{"formula": "amorphous-phase HfF4", "case": "reaction Hf* + 4 F* + Ga(NMe2)3(g) → Hf vacancy + HfF3(NMe2)(g) + GaF(NMe2)2(g) at a top Hf atom (originally bonded to 6 F), periodic surface cell, 1.39 nm² in area", "xc": "ωB97M-V//r2SCAN+rVV10", "remark": "r2SCAN+rVV10 missed its lab check on which materials etch; one site of one small amorphous model", "overall reaction energy per removed atom [eV]": 3.45}
{"formula": "amorphous oxide with a metal composition of In:Ga:Zn = 1:3:6", "case": "O atom (bonded to 1 Ga and 3 Zn; to 1 Ga and 2 Zn without the defect; 2.63 Å from the defect) at interstitial H (charge -1; as H on metal; nearest metals Zn at 1.6 Å, Zn at 1.7 Å, Ga at 2.3 Å, Zn at 2.8 Å and In at 3.1 Å)", "xc": "DFT-r2SCAN", "remark": "not checked against measurements; a learned potential made the glass; usually not the lowest form at this charge; without the cell's charged background, about 0.2 eV higher per unit of positive charge; with the core hole its sign may differ", "initial-state contribution to the O 1s binding energy shift from the average over O atoms in the defect-free film [eV]": -0.45, "O 1s binding energy shift in the initial-state approximation, relative to the same atom without the defect [eV]": -0.23}
{"formula": "m-phase ZrO2 (P21/c) with a tin content of 3.12% of all cations", "case": "no applied stress, one SQS realization with cell contents Zr31SnO64", "xc": "DFT (LDA)", "remark": "not checked against measurements", "shortest pseudocubic lattice parameter [Å]": 5.085, "intermediate pseudocubic lattice parameter [Å]": 5.179, "longest pseudocubic lattice constant [Å]": 5.243}
{"formula": "the aqueous cleavage of the Sc-N bond of Sc(OH)2(H2O)-NHSc(OH)2(H2O) (a cluster model of ScN) by HF2⁻", "case": "3 further explicit waters, etchant at 1 mol/L, a path on which the metal first binds the new group", "xc": "PBE0-D3(BJ)/SMD//B3LYP-D4", "remark": "this method missed its lab check; the metal has fewer neighbors than in many solids, so may react far more easily than its film; the metal may hold too few waters; ωB97M-V's barriers on metals are below measured ones; forms with a further bridge, which can be much lower, were left out", "Gibbs free energy barrier at 25 °C (largest rise from the reactants or any preceding minimum) [kJ/mol]": 44.2, "log10 of the per-bond transition state theory rate in s⁻¹ at 25 °C in 1 M etchant": 5.0}
{"formula": "amorphous Ga2O3", "case": "Ga atom (bonded to 5 O at 1.83 to 2.16 Å), defect-free, quenched sample 4", "xc": "r2SCAN with semicore states", "remark": "such values missed their lab check; a learned potential made the glass", "⁷¹Ga C_Q [MHz]": -21.9}
{"formula": "dissociative electron attachment to gas-phase MgF(NH2) forming NH2⁻ and MgF", "xc": "ωB97M-V//ωB97X-D3(BJ)", "remark": "not checked against measurements", "minimum energy thermochemically required for the reaction at 0 K [eV]": 2.92}
{"formula": "bare W(110) surface", "case": "reaction Si2Cl6 → Si2Cl5* + Cl*, 1.13 nm² of surface per supercell", "xc": "RPBE//r2SCAN+rVV10", "remark": "not checked against measurements", "reaction energy before product desorption, relative to the separated reactants [eV]": -1.50}
{"formula": "cubic Ge", "sg": "Fd-3m", "case": "Ge primary knock-on atom (PKA), struck atom bonded to 4 Ge, 144 atoms per cell, 0 K, momentum transfer along [-0.04 -0.73 1], 35° off the direction to a bonded atom, Ge lying 4.0 Å downrange at a lateral offset of 0.6 Å", "xc": "r2SCAN molecular dynamics", "remark": "not checked against measurements", "E_stored (relaxed defects, E_PKA = 51.4 eV) [eV]": 6.24}